Calculated properties

Within DFT-PBE, Al2InO6Sc in R3 (ε_[0001] = -4.5%, uniaxial) is found to have a volume of 10 A^3/atom.

Within DFT-PBE, AlCu2Ta in P4mm is found to have a volume of 14 A^3/atom.